{"formula": "ScHf5N6", "sg": "C2/m", "case": "neutral Sc-on-Hf antisite (site 1 of 3), 36-atom cell, from the pure elements", "xc": "PET-MAD-S 1.6 (machine-learned potential)", "formation energy [eV]": -1.0}
{"formula": "orthorhombic Sb2Se3", "sg": "#62", "case": "freestanding sheet, 1 layer", "experimental value": "Sb2Se3 (Pnma): electron affinity 4.15 eV", "xc": "HSE06@PBE", "electron affinity [eV]": 4.2}
{"formula": "CdVI4", "sg": "#12", "case": "freestanding sheet, 1 layer", "xc": "MACE-MPA-0+D3(BJ) (machine-learned potential)", "formation energy [eV per atom]": -0.7}
{"formula": "AlNi5", "sg": "#65", "case": "substitutional Sn on the Al site (Sn_Al), 1 in 6", "xc": "r²SCAN", "remark": "doubtful: it includes the strain energy of another functional's geometry", "substitution energy [eV]": 1.5}
{"formula": "ZnPdYGe2", "sg": "#119", "case": "neutral Zn-on-Pd antisite defect (Zn_Pd), 25-atom cell, from the pure elements", "xc": "r²SCAN+D3(BJ)", "remark": "doubtful: it includes the strain energy of another functional's geometry", "formation energy [eV]": 1.5}
{"formula": "Ga2IrBa (10-10) surface", "sg": "#166", "case": "12.3 Å film", "xc": "LDA", "density of states within about 0.2 eV of the Fermi level [states/eV per atom]": 0.578}
{"formula": "Sn4Fe", "sg": "#124", "xc": "MACE-MPA-0 (machine-learned potential)", "elastic constant C44 [GPa]": 18.24, "Poisson's ratio (Hill average)": 0.360, "longitudinal speed of sound in a polycrystal [km/s]": 2.754, "transverse speed of sound in a polycrystal [km/s]": 1.290, "elastic Debye temperature [K]": 151.0}
{"formula": "Zn5Au2Co", "sg": "#139", "xc": "PET-OMat-S (machine-learned potential)", "shear modulus (Hill average) [GPa]": 31.84, "Young's modulus (Hill average) [GPa]": 87.16, "elastic constant C11 [GPa]": 149.7, "elastic constant C12 [GPa]": 88.67, "elastic constant C13 [GPa]": 100.4, "elastic constant C33 [GPa]": 121.5}
{"formula": "CuBa2TeO6", "sg": "#12", "xc": "N12", "largest spin moment on one atom [μB]": 0.535}
{"formula": "TaSe2", "sg": "#187", "xc": "HSE06+D3(BJ)", "density of states within about 0.4 eV of the Fermi level [states/eV per atom]": 0.534}
{"formula": "AuK3Br2", "sg": "#71", "xc": "HSE06", "calculated band gap [eV]": 3.8}
{"formula": "IrCaO3 (110) surface", "sg": "#63", "case": "6.0 Å film", "xc": "HSE06", "remark": "doubtful", "electron affinity [eV]": 4.6}